DFT results

## tin in place of an niobium atom in amorphous Ni60Nb40, averaged over sites
PBEsol on r²SCAN geometries results
remark: the same calculation in r2SCAN missed its lab check; a learned potential made the glass; only 1 site gave a value; sites were chosen for an easy hop of the host's atom
vacancy-mechanism activation energy referenced to Nb self-diffusion, ΔEm − Eb with Eb positive for attraction: -0.39 eV